[GFN1-xTB (tight binding)] Ga5P4As (R3m) (remark: without LO-TO splitting): ω_max(Γ) = 340 cm^-1
[N12] Ga2Al3PAs4 (Imm2, #44) (remark: without LO-TO splitting): ω_max(Γ) = 421 cm^-1
[PBEsol] Pt5IrNb2 (I4/mmm, #139), uniaxial [100] strain of -3%, laterally clamped (remark: without LO-TO splitting): ω_max(Γ) = 202 cm^-1
[PBEsol] In2TeS (Pmn21, #31), uniaxial strain ε = +1.2% along [001] (remark: without LO-TO splitting): ω_max(Γ) = 276 cm^-1